Task: estimate the DFT-LDA result for the (111) surface of In (space group Im-3m) (4.3 Å film) (remark: doubtful: it includes the strain energy of another functional's geometry).
Answer: E_surf 0.65 J m⁻²
Experimentally, In (I4/mmm) has a mean surface energy of 0.63 J/m² (generally measured just below the melting point).

Task: estimate the DFT-LDA result for the (1 0 0) surface plane of Zn3STe2 (space group #119) (4.2 Å film).
Answer: E_surf 0.38 J m⁻²

Q: What does DFT (PBEsol) give for the (1 0 0) surface plane of Cu2GaBS4 (space group #82) (5.1 Å film)?
A: The E_surf is 0.90 J m⁻².

Task: estimate the DFT (PBEsol) result for the (1 0 0) surface plane of scandium vanadium germanide (ScVGe2) (space group #31) (3.7 Å film) (remark: doubtful: it includes the strain energy of another functional's geometry).
Answer: E_surf 1.53 J m⁻²

Task: estimate the DFT (r2SCAN) result for the (1 1 0) surface plane of Hf2CN (space group #123) (9.2 Å film) (remark: doubtful: it includes the strain energy of another functional's geometry).
Answer: E_surf 1.71 J m⁻²

Task: estimate the DFT (PBE) result for the (11-20) surface plane of europium copper oxide (EuCuO2) (space group #166) (3.7 Å film).
Answer: E_surf 0.59 J m⁻²

Q: What does DFT (r2SCAN) give for the (11-20) surface plane of PbCdSSe (space group #156) (4.1 Å film)?
A: The E_surf is 0.32 J m⁻².

Task: estimate the DFT (r2SCAN) result for the (1 1 1) surface plane of Al (7.0 Å film).
Answer: E_surf 0.89 J m⁻²
As measured, Al (Fm-3m) has a mean surface energy of 1.1 J/m² (300 K, approximate).

Q: What does MACE-MPA-0 (machine-learned potential) give for the (100) surface of CoB (space group Pnma) (5.1 Å film)?
A: The E_surf is 2.49 J m⁻².

Task: estimate the DFT (PBE) result for the (1 0 0) surface plane of indium gallium nitride (InGaN2) (space group #31) (10.2 Å film).
Answer: E_surf 1.21 J m⁻²

Task: estimate the r2SCAN+rVV10 result for the (0 1 0) surface plane of indium aluminum gallium phosphide (In3AlGaP5) (space group #8) (4.0 Å film).
Answer: E_surf 0.75 J m⁻²

Task: estimate the DFT (PBE) result for the (1 0 0) surface plane of Ga2Al3P2As3 (space group #44) (6.0 Å film).
Answer: E_surf 0.77 J m⁻²